According to DFT-r2SCAN, Ba2CuN2 in I4/mmm, #139 has an absorption of a small sphere in water (400 to 700 nm) of 9.6 μm²/μm³ and an absorption of a small sphere in water (700 to 1350 nm) of 14 μm²/μm³.
According to DFT-r2SCAN, ScZr2N2 in Immm, #71 has an absorption of a small sphere in water (400 to 700 nm) of 19 μm²/μm³ and an absorption of a small sphere in water (700 to 1350 nm) of 8.8 μm²/μm³.
According to DFT-r2SCAN, Sr3Mg6In5 in Immm, #71 has an absorption of a small sphere in water (400 to 700 nm) of 14 μm²/μm³ and an absorption of a small sphere in water (700 to 1350 nm) of 3.8 μm²/μm³.
At the DFT-r2SCAN level, Y2MgGa3 in Fmmm, #69 shows an absorption of a small sphere in water (400 to 700 nm) of 13 μm²/μm³ and an absorption of a small sphere in water (700 to 1350 nm) of 5.9 μm²/μm³.
At the DFT-r2SCAN level, Rh3Zn8 in C2/m shows an absorption of a small sphere in water (400 to 700 nm) of 19 μm²/μm³ and an absorption of a small sphere in water (700 to 1350 nm) of 6.0 μm²/μm³.
At the DFT-r2SCAN level, NdRu3B2 in P6/mmm, #191 shows an absorption of a small sphere in water (400 to 700 nm) of 16 μm²/μm³ and an absorption of a small sphere in water (700 to 1350 nm) of 5.1 μm²/μm³.
According to DFT-r2SCAN, Cu2NiS4 in Imma, #74 has an absorption of a small sphere in water (400 to 700 nm) of 27 μm²/μm³ and an absorption of a small sphere in water (700 to 1350 nm) of 6.6 μm²/μm³.
According to DFT-r2SCAN, LaNiPO in P4/nmm has an absorption of a small sphere in water (400 to 700 nm) of 16 μm²/μm³ and an absorption of a small sphere in water (700 to 1350 nm) of 11 μm²/μm³.